First-principles data

With r2SCAN meta-GGA, we obtain for PbPd$_2$Sn$_3$ (space group P$\bar{4}$m2) a shear modulus of 20 GPa and a Young's modulus of 56 GPa.
With r2SCAN meta-GGA, we obtain for Al$_3$LiN$_6$Sr$_4$ (space group Im$\bar{3}$m) a volume of 18.0 Å³/atom.